Computed values

| Crystal | Symmetry | Theory | Density of states at the Fermi level [per eV per atom] |
|---|---|---|---|
| Rh3Mn2Si | Cmmm | r2SCAN meta-GGA | 0.23 |
| Ga2Zn2Au2Mg | C2/m | r2SCAN meta-GGA | 0.22 |
| NbCuSi2 | P4/nmm | r2SCAN meta-GGA | 0.15 |
| AgRh4Sr2Sb3 | P-4m2 | r2SCAN meta-GGA | 0.64 |
| Al2NiLa3O9 | P-3m1 | r2SCAN+U | 0.11 |
| CaMg6Al | Amm2 | r2SCAN meta-GGA | 0.44 |
| Sn7Cu2Ba3 | Cmmm | r2SCAN meta-GGA | 0.40 |
| Pt2IrRh5 | I4/mmm | r2SCAN meta-GGA | 1.18 |
| Ga2Ca2Ge | C2/m | r2SCAN meta-GGA | 0.27 |
| Zn2CoTi | P2_1/m | r2SCAN meta-GGA | 0.54 |
| HfFe2Al5 | I4/mmm | r2SCAN meta-GGA | 0.48 |
| Ag2CoSc5 | Pbam | r2SCAN meta-GGA | 0.80 |
| Ga3Zn3Ag2 | C2/m | r2SCAN meta-GGA | 0.24 |
| Sn3PtSr2 | Cm | r2SCAN meta-GGA | 0.30 |
| Co3Ni3Rh2 | Pmmn | r2SCAN meta-GGA | 0.68 |
| MgW4Ir5 | P4/mmm | r2SCAN meta-GGA | 0.45 |